1. Ba3ZnCdSb4 [Cm, monoclinic]: HSE12 mixing energy relative to Ba3Zn2Sb4 and Ba3Cd2Sb4 in the C2/m structure 6.241 meV atom⁻¹